DFT results

## diffusion of nitrogen atoms along the Σ9 coincidence-site-lattice symmetric tilt boundary (221)[1-10] in fcc rhodium
DFT-PBEsol results
remark: the same calculation in r2SCAN missed its lab check
segregation energy from the Rh lattice interior, most stable bulk site as reference (negative = stable segregation): -1.09 eV